r2SCAN-D4//PBE0-D3(BJ) gives the gas-phase reaction TaF5(NMe3) → TaF5 + NMe3 (remark: not checked against measurements) a bond dissociation enthalpy (BDE) at 298 K of 129.9 kJ/mol.